Simulation summary

cesium potassium fluoride (CsKF₂) [P4/mmm] by DFT (PBE) → Voigt–Reuss–Hill shear modulus 11.94 GPa, Young's modulus (Voigt–Reuss–Hill average) 30.73 GPa, elastic constant C11 39.56 GPa, elastic constant C12 19.62 GPa, elastic constant C13 12.75 GPa